Calculated properties

A neutral missing nickel atom (v_Ni) in gersdorffite-P213 (nickel arsenide sulfide) (24-atom cell, from the pure elements) was studied in MACE-MPA-0 (machine-learned potential), where its defect formation enthalpy ΔH_f equals 1.71 eV. A neutral hydrogen interstitial (H_i) in Cs2LaLuS4 in P-3m1, #164 (32-atom cell, from the pure elements) was studied in MACE-MPA-0 (machine-learned potential), where its defect formation enthalpy ΔH_f equals 1.00 eV. Within HSE, neutral gallium on the platinum site (Ga_Pt) in Pt3In8Ga in Pm-3m, #221 (24-atom cell, from the pure elements) (remark: doubtful: it includes the strain energy of another functional's geometry) is found to have a defect formation enthalpy ΔH_f of 2.03 eV. Within MACE-MPA-0+D3(BJ) (machine-learned potential), a neutral H vacancy in BaP2O4H4 in Ccce (44-atom cell, from the pure elements) is found to have a defect formation enthalpy ΔH_f of 1.26 eV. Within r²SCAN, a neutral missing niobium atom (v_Nb) (site 3 of 3) in Nb5Ir7 in Pmm2, #25 (24-atom cell, Ir-rich) is found to have a defect formation enthalpy ΔH_f of 1.91 eV. A neutral Ti-on-Ru antisite in Ti2VRuO6 in R3 (40-atom cell, from the pure elements) was studied in N12 (remark: doubtful: it includes the strain energy of another functional's geometry), where its defect formation enthalpy ΔH_f equals -5.12 eV. A neutral missing platinum atom (v_Pt) (site 1 of 3) in Pt3SnSeS7 in Cm, #8 (24-atom cell, from the pure elements) was studied in HSE06+D3(BJ) (remark: doubtful: it includes the strain energy of another functional's geometry), where its defect formation enthalpy ΔH_f equals 4.14 eV. A neutral niobium interstitial (Nb_i) in Hf2Zr2NbS10 in P-3m1, #164 (45-atom cell, from the pure elements) was studied in r²SCAN (remark: doubtful: it includes the strain energy of another functional's geometry), where its defect formation enthalpy ΔH_f equals 0.35 eV. Neutral sulfur on the arsenic site (S_As) (site 1 of 2) in Sc4As3S in Cmmm, #65 (32-atom cell, from the pure elements) was studied in PET-OMat-S (machine-learned potential), where its defect formation enthalpy ΔH_f equals -1.00 eV. Within vdW-DF2, a neutral missing tungsten atom (v_W) in W2Mo5 in I4/mmm, #139 (35-atom cell, Mo-rich) (remark: doubtful: it includes the strain energy of another functional's geometry) is found to have a defect formation enthalpy ΔH_f of 1.80 eV. Within optB88-vdW, a neutral S-on-Se antisite (next to 3 Hf) in HfTaS2Se2 in P3m1 (24-atom cell, from the pure elements) (remark: doubtful: it includes the strain energy of another functional's geometry) is found to have a defect formation enthalpy ΔH_f of -0.72 eV. A neutral missing lanthanum atom (v_La) (15-fold site) in Mg3La4 in P2/m, #10 (28-atom cell, Mg-rich) was studied in HSE (remark: doubtful: it includes the strain energy of another functional's geometry), where its defect formation enthalpy ΔH_f equals 1.36 eV. Neutral ruthenium on the rhodium site (Ru_Rh) in RuRh2Ga3 in P4/mmm, #123 (24-atom cell, from the pure elements) was studied in GGA-PBEsol, where its defect formation enthalpy ΔH_f equals 0.77 eV. A neutral missing rubidium atom (v_Rb) in RbEuO2 in R-3m, #166 (28-atom cell, from the pure elements) was studied in GGA-PBEsol, where its defect formation enthalpy ΔH_f equals 1.66 eV. Neutral aluminum on the gold site (Al_Au) in AuAlS2 in P2/c, #13 (32-atom cell, from the pure elements) was studied in r²SCAN, where its defect formation enthalpy ΔH_f equals 0.65 eV. Within r²SCAN, a neutral hydrogen interstitial (H_i) in Ag5Cu6Al in Cm, #8 (36-atom cell, from the pure elements) is found to have a defect formation enthalpy ΔH_f of 0.39 eV. Within vdW-DF2, a neutral O vacancy (site 3 of 4) in CdZn6O7 in Imm2 (28-atom cell, from the pure elements) (remark: doubtful: it includes the strain energy of another functional's geometry) is found to have a defect formation enthalpy ΔH_f of 3.22 eV. A neutral sulfur interstitial (S_i) in HfSnPt2S8 in P1, #1 (24-atom cell, from the pure elements) was studied in rVV10, where its defect formation enthalpy ΔH_f equals 1.20 eV. Within HSE, a neutral missing platinum atom (v_Pt) (site 2 of 3) in Ba2Pt4NiGe3 in P-4m2, #115 (30-atom cell, from the pure elements) (remark: doubtful: it includes the strain energy of another functional's geometry) is found to have a defect formation enthalpy ΔH_f of 1.42 eV. Within vdW-DF3-opt2, a neutral carbon interstitial (C_i) in ScMo2Al4 in I4/mmm, #139 (28-atom cell, from the pure elements) (remark: doubtful: it includes the strain energy of another functional's geometry) is found to have a defect formation enthalpy ΔH_f of 1.19 eV. Neutral bismuth on the palladium site (Bi_Pd) (site 1 of 4) in HfPd9Bi2 in P4/mmm, #123 (24-atom cell, from the pure elements) was studied in rMS-RPBEl (remark: doubtful: it includes the strain energy of another functional's geometry), where its defect formation enthalpy ΔH_f equals 3.10 eV. Within r2SCAN+rVV10, a neutral missing chromium atom (v_Cr) in NbWCr2 in P4/mmm, #123 (32-atom cell, from the pure elements) (remark: doubtful: it includes the strain energy of another functional's geometry) is found to have a defect formation enthalpy ΔH_f of 2.58 eV. Within HSE, a neutral missing cadmium atom (v_Cd) in Pd5CdP in P4/mmm, #123 (28-atom cell, from the pure elements) (remark: doubtful: it includes the strain energy of another functional's geometry) is found to have a defect formation enthalpy ΔH_f of 2.99 eV. Within GGA-PBEsol, a neutral missing silicon atom (v_Si) in SrAl3Si in I4mm, #107 (45-atom cell, from the pure elements) is found to have a defect formation enthalpy ΔH_f of 0.83 eV.